Compound & Space group & System & Method & Result & experiment \\
\hline
Zn9P2Se6 & Imm2 & - & r2SCAN+rVV10 & mass per unit volume 5.18 g/cm3; signed distance to the hull of all other phases (positive above) 47 meV atom⁻¹; cohesion energy 2.88 eV atom⁻¹ & - \\
ZrPd₃ intermetallic & #194 & (101̄0) facet & DFT-r2SCAN & workfunction 4.78 eV & - \\
AgMn₁₄S₁₄I & #82 & - & DFT-HSE06 & maximum local moment m_max 4.32 μB; saturation magnetic polarisation J_s 0.00 T; lowest energy among non-FM spin configurations, referenced to FM -105.3 meV per magnetic atom & - \\
Ru4Ta3O14 & P42/mnm & (101) surface & DFT-r2SCAN & E_surf 1.62 J/m^2 & - \\
Cd4SiTe6 & Cc & - & r2SCAN+rVV10 & E_form -0.39 eV atom⁻¹ & - \\
ScCo2Al & Fm-3m & (331) surface & DFT-r2SCAN & E_surf 2.07 J/m^2 & - \\
thorium hafnium germanide (Th₄HfGe₃) & #140 & - & DFT-PBEsol & bulk elastic modulus 93 GPa & - \\
lead(II) oxide (PbO) & #85 & - & HSE06+D3 & computed band gap 2.32 eV & PbO (α, P4/nmm): band gap = 1.96 eV (direct) \\